Task: estimate the RPBE result for orthorhombic Ga3 Ti2 Zn1(131) in Cmmm.
Answer: RPBE molecular adsorption energy of CO -1.48 eV

Task: estimate the r2SCAN result for hexagonal Re1 Si1 Ti1 in P-62m.
Answer: calculated density 10.17 g/cc, energy relative to competing phases -222 meV/atom, cohesive energy of the solid 6.42 eV per atom and N(EF) 0.21 per eV per atom

Task: estimate the r2SCAN result for YCuTe2 in P2/m.
Answer: mean atomic volume 28.0 A^3/atom

Q: What does r2SCAN give for orthorhombic Ni3 Sc4 Si1 in Pmm2?
A: The bulk modulus K is 100 GPa.

Q: What does r²SCAN+rVV10 give for hexagonal In1 N1 Ti2 in P6₃/mmc?
A: The bulk modulus K is 157 GPa.

Q: What does r2SCAN give for hexagonal Ba3 Mo1 N3(11-22) in P6₃/m?
A: The surface energy γ is 0.67 J/m2.

Q: What does r2SCAN give for the point defect Bᵢ in triclinic B2 Pt13 in P-1?
A: The V(host + one B atom) − V(host) is 6.7 Å3 and the change in total cell magnetisation on addition of one boron atom is 0.00 μ_B.

Task: estimate the derived from a search for surface states (r²SCAN+rVV10) result for orthorhombic Ag2 S4 Si1 Sr1 in I222 (remark: may differ on a face or cut of like energy).
Answer: surface-to-bulk band gap ratio (semilocal DFT) 98 %

Task: estimate the r2SCAN result for V5Cr in Cmmm.
Answer: bulk modulus K 157 GPa

Task: estimate the PBEsol result for tetragonal In5 La1 Pd1 in P4/mmm.
Answer: ΔEf -0.50 eV per atom

Task: estimate the r2SCAN result for the (10-14) surface of ScNbC2 in R-3m.
Answer: work function φ 4.21 eV

Task: estimate the r²SCAN+U result for monoclinic Fe1 Mg1 O12 P4 in C2/c.
Answer: calculated smallest valence-to-conduction band separation at the same k-point 3.79 eV